First-principles data

At the vdW-DF2 level, InGaCl6 (C2, No. 5) shows a calculated minimum vertical band gap of 2.792 eV. According to r2SCAN meta-GGA, Al4AsSb3 (Pmm2, No. 25) has an average volume per atom of 28 A^3/atom. At the DFT (PBEsol) level, MgHfN2 (P3m1) (-1.5% biaxial strain in the (11-20) plane) shows a strain energy per atom of 6.722 meV/atom and a mean biaxial stress (tension positive) of -5.964 GPa. At the DFT (PBEsol) level, Co2Pt3Ni2 (Cm, No. 8) shows a density of electronic states g(E) within roughly 0.2 eV on either side of the Fermi level of 1.234 states/eV per atom, a spin polarization near E_F of -54.32 % and a maximum local spin moment of 1.871 μB. According to optB88-vdW, Ba2NiO4 (Fd-3m, No. 227) has a maximum local spin moment of 1.942 μB. At the SCAN+rVV10 level, Ag2MoBr6 (R-3, No. 148) (remark: doubtful: it includes the strain energy of another functional's geometry) shows a formation enthalpy of -0.7 eV per atom. At the WC level, Tl2GeSe3 (P-1, No. 2) (-0.75% isotropic strain within the (001) plane) shows a calculated minimum vertical band gap of 1.279 eV. In experiments on unstrained Tl2GeSe3 (triclinic, P-1), the band gap is 1.7 eV. At the r2SCAN meta-GGA level, Ir5CoAl4 (P4/mmm, No. 123) (under 10 GPa) shows a magnetization M of 0.3 μB per atom. According to HSE06 hybrid DFT, CoNiAgCu (Pmm2, No. 25) has an average volume per atom of 14 A^3/atom. At the r2SCAN+D3(BJ) level, C17H22B10 (P-1, No. 2) (under 1 GPa) (remark: doubtful) shows a m_h* (harmonic average over directions) of 3.629 m_e. At the HSE06 hybrid DFT level, Cs2GeClBr5 (I4mm, No. 107) shows an electron band mass of 0.52 m_e. At the SevenNet-l3i5 (machine-learned potential) level, MnFe2PdNi2 (Pmmm) (remark: not the ground state) shows a softest optical mode frequency at q = 0 (negative if unstable) of 59.87 cm^-1. At the r2SCAN meta-GGA level, ErAgS2 (I41md, No. 109) shows a formation enthalpy of -1.6 eV per atom. According to HSE06 hybrid DFT, CrGe2F6 (P-1, No. 2) has a maximum local spin moment of 3.749 μB. At the r2SCAN meta-GGA level, Al8C2S7O (Cm) shows a m_h* (harmonic average over directions) of 1.181 m_e. At the G0W0+BSE level, MoH3F3 (R3m, No. 160) (under 12 GPa) shows a binding energy E_b of the lowest-energy direct exciton of 2.128 eV, an E_opt (first bright exciton) of 3.394 eV and a 589 nm refractive index with excitonic contributions included of 2.101.